Simulation summary

Compound & Symmetry & Case & Method & Remark & Average outward displacement of the defect's nearest neighbors [Å] & Largest displacement of a host atom [Å] \\
\hline
NbRhPtPd & I-4m2, #119 & Nb_Pd⁰, 32-atom simulation cell & r²SCAN & - & 0.002 & 0.064 \\
Pb2ZrTiO6 & Cm & neutral Pb vacancy (5-fold site), 40-atom cell & HSE06 & - & 0.201 & 0.569 \\
ordered Ga0.375Al0.625As & Pm, #6 & V_As⁰ (site 3 of 8), 32-atom simulation cell & r²SCAN & - & -0.175 & 0.533 \\
Sn3TeSe3 & P21/m & neutral Se-on-Sn antisite (next to 4 Se and 2 Te), 28-atom cell & r²SCAN & - & 0.027 & 0.249 \\
CuHg2GaSe4 & I-42m & neutral Cu-on-Ga antisite, 32-atom cell & r²SCAN & - & -0.041 & 0.087 \\
Mg3Ga2SnO8 & Cm & neutral O vacancy (site 2 of 8), 28-atom cell & HSE06 & - & 0.023 & 0.190 \\
ZrIrIn5 & P4/mmm, #123 & V_Ir⁰, 28-atom simulation cell & r²SCAN & - & -0.085 & 0.085 \\
Ca2PbI6 & P-31m & neutral Ca vacancy, 27-atom cell & r²SCAN+D3(BJ) & - & 0.078 & 0.181 \\
HfTiNbSi6 & Cm, #8 & V_Si⁰ (next to 4 Hf, 1 Nb and 4 Si), 36-atom simulation cell & r²SCAN & - & 0.026 & 0.126 \\
LaNiO3 & Imma, #74 & V_O⁰ (5-fold site), 40-atom simulation cell & r²SCAN & - & 0.039 & 0.154 \\
Y8IrZn2 & P-1 & neutral Zn vacancy, 33-atom cell & r²SCAN & - & -0.066 & 0.744 \\
LiFePb2O6 & R3, #146 & Li_Pb⁰ (site 1 of 2), 40-atom simulation cell & r²SCAN & doubtful: the cells may be in different spin or electronic states, so their differences needn't come from the stated change & 0.081 & 0.250 \\